Computed values

We ran PET-OMat-S+D3(BJ) (machine-learned potential) on ScInGaN3 [P3m1] and found that its shear modulus (Hill average) is 96.29 GPa, its Young's modulus (Hill average) is 247.7 GPa, its elastic constant C11 is 347.2 GPa, its elastic constant C12 is 143.7 GPa, its elastic constant C13 is 98.77 GPa and its elastic constant C33 is 363.1 GPa.
We ran DFT-PBE on F substituting for O (next to 1 Ge and 2 Si) in GeSiO4 [Cmmm] (1 in 16) and found that its lattice constant a is 6.137 Å, its lattice constant b is 6.381 Å, its lattice constant c is 2.856 Å, its mean distance from the doped site to its 3 nearest neighbours is 2.080 Å and its change in volume per atom is 4.375 %.